DFT results

Q: What does PBE0-D3(BJ)//ωB97X-D3(BJ) give for the dissociative (e,2e) reaction of gas-phase InF₂Br leading to neutral InFBr and the F⁺ ion (remark: not checked against measurements)?
A: The thermochemical reaction threshold ΔE(0 K) is 21.67 eV.

Q: What does r2SCAN-D4//ωB97X-D3(BJ) give for the gas-phase dissociative electron attachment e⁻ + GaHMe → GaMe + H⁻ (remark: not checked against measurements)?
A: The thermochemical reaction threshold ΔE(0 K) is 1.07 eV.

Task: estimate the ωB97M-V//ωB97X-D3(BJ) result for the gas-phase dissociative ionization e⁻ + Hhfac → CF3CCHC(O)CF3⁺ (rearranged) + OH + 2 e⁻ (parent molecule: hexafluoroacetylacetone (enol)).
Answer: thermochemical reaction threshold ΔE(0 K) 13.58 eV

Q: What does PBE0-D3(BJ)//ωB97X-D3(BJ) give for the gas-phase dissociative ionization e⁻ + ZnH(NMe2) → Zn(NMe2) + H⁺ + 2 e⁻ (remark: not checked against measurements)?
A: The thermochemical reaction threshold ΔE(0 K) is 16.98 eV.